- rhombohedral NaSbSe2 in R-3m, no. 166: DFT (r2SCAN) theoretical band gap 0.92 eV; vs lab value: NaSbSe2 (Fm-3m): band gap 1.3 eV (298 K, approximate)
- orthorhombic N6Ti2Zn3Zr in Cmc21, no. 36: r²SCANh (remark: without LO-TO splitting) top zone-centre optical mode 761 cm^-1
- monoclinic Se2Te4Zr3 in C2/m, no. 12: r²SCAN+D4 magnetic moment per atom 0.00 μ_B/atom
- trigonal AsBiGeO6 in P312, no. 149: DFT (r2SCAN) ΔEf -1.55 eV atom⁻¹
- kagome CoSn: DFT (r2SCAN) max. atomic moment 1.11 μ_B, saturation magnetization 0.00 T, spin polarization ratio at the Fermi energy (absolute value) 0.00 %, energy of the lowest non-ferromagnetic order relative to the ferromagnetic state -27 meV per magnetic atom
- LaLuSc2O6 in Pmc21: a fit to the RPA's screening (on r²SCAN's bands) inverse screening radius 1.46 Å⁻¹
- monoclinic P3V2 in C2/m, no. 12: DFT (r2SCAN) mean atomic volume 13.2 Å³ per atom
- monoclinic AlCaLiN2 in P21/c, no. 14: r²SCAN+rVV10 mean atomic volume 11.3 Å³ per atom
- tetragonal O2PbU2 in I4/mmm, no. 139: DFT (r2SCAN) ΔEf -2.33 eV atom⁻¹
- rhombohedral In2MgO4 in R3m, no. 160: AMSET (on r²SCAN's bands) μe in the photodiode 195.2 cm2/V·s, mobility μp of holes in the photodiode material 2.4 cm2/V·s
- Sc2Ti3N4 in Immm, spin-orbit: if heavy: DFT (r2SCAN) r2SCAN square-wire resistivity ρ (w = 8 nm, T = 300 K, any SOC correction included) 37.7 micro-ohm cm
- tetragonal As4CuGaSi2 in I-4, no. 82: hybrid DFT (HSE06) highest Γ-point phonon frequency without LO–TO splitting (HSE06) 406 cm^-1, HSE06 IIR of the most intense line 531 km/mol per formula unit, volume-normalized sum of all IR mode intensities calculated with HSE06 7.46 km/mol per Å³, relative contribution of the most intense peak to the total infrared intensity at the HSE06 level 42 %, strongest IR-active phonon frequency from the HSE06 hybrid functional 406 cm^-1
- hexagonal AlLiO8Sn3 in P63mc, no. 186: hybrid DFT (HSE06) magnetic moment per atom 0.00 μ_B/atom
- orthorhombic Ba2Ge in Pnma, no. 62: DFT (r2SCAN) rigidity modulus 12 GPa, Young's modulus (Y) 32 GPa
- cubic NdO4Sr3 in Pm-3m, no. 221: r²SCAN+rVV10 smallest eigenvalue of the plasma frequency tensor 3.90 eV, plasma frequency anisotropy ωp,mid/ωp,max along the principal axes 1, fraction of incident solar radiation absorbed by a flat surface 53 %, visible light transmittance of a film 10 nm thick 94 %, negative of the ratio of the real to the imaginary part of the permittivity at 633 nm 0.91, 633 nm reflectivity 43 %
- Tl2Si2O5 in R32: hybrid DFT (HSE06) theoretical Eg^dir 4.27 eV
- rhombohedral CuO3V in R3c, no. 161: Meep, on r²SCAN+U with the gap of HSE06 ER of the wire-grid polarizer (WGP) at 248 nm 34.0 dB, optical transmission through the wire-grid polarizer (WGP) at 248 nm 43 %
- trigonal CoORe3 in P-3m1, no. 164: DFT (r2SCAN) density 15.94 g cm⁻³, energy above the lowest-energy combination of other phases 121 meV per atom, cohesive energy of the solid 6.42 eV atom⁻¹, total DOS at the Fermi energy 0.74 per eV per atom
- tetragonal O10SbV3(1 1 2) slab in P4/n, no. 85: r²SCAN+rVV10 ionization energy 8.42 eV
- orthorhombic FeTe in Cmme, no. 67, double counting: fixed, bands: r2scan, kelvin: 600: r²SCAN+DMFT at 600 K with a fixed double counting, paramagnetic, with an assumed rate for phonons ρ(T = 600 K) calculated within DMFT 512 micro-ohm cm
- tetragonal Mg19N18Zn8 in I4/mmm, no. 139: DFT (r2SCAN) ΔEf -0.68 eV atom⁻¹
- tetragonal Ge2MoNb2 in P4/mbm, no. 127: anisotropic Eliashberg theory in r²SCAN anisotropic Eliashberg Tc (r2SCAN) 5.2 K
- hexagonal BaCa3Na3(11-21) slab in P-6m2, no. 187: DFT (r2SCAN) surface energy per unit area 0.38 J/m^2
- monoclinic Cs2HgSnTe4 in C2/c, no. 15: r²SCAN+rVV10 mean atomic volume 42.8 Å³ per atom
- orthorhombic AsBiCs3In in Ima2, no. 46: r²SCAN+rVV10 ΔEf -0.57 eV atom⁻¹
- LiCaNb2O6 in R3: DFT (PBEsol) mean atomic volume 11.7 Å³ per atom
- Rb4Hf2(O2)F10 in Immm: the Bethe-Salpeter equation for an X-ray absorption spectrum (on r²SCAN's bands) BSE-calculated cross-section σ at the first peak of the oxygen K-edge NEXAFS spectrum 6.03 Mb
- orthorhombic Br2Sr in Pbca, no. 61: r²SCAN, without spin-orbit coupling, over all directions electron band mass 0.33 m0
- orthorhombic Nd2O5PdPt in Pna21, no. 33: DFT (r2SCAN) mean atomic volume 15.1 Å³ per atom
- cubic PbS4Sr3 in Pm-3m, no. 221, wavelength: 580, thickness: 500, diameter: 5, bias: 0, gap: HSE06, bands: semilocal: HSE06, with r²SCAN's spin-orbit correction theoretical photodiode band gap 0.78 eV
- tetragonal CCa4Nd2OSn2 in P4/mmm, no. 123: DFT (r2SCAN) mean atomic volume 24.4 Å³ per atom
- double perovskite AlNbO6Sr2: DFT (r2SCAN) theoretical band gap 3.50 eV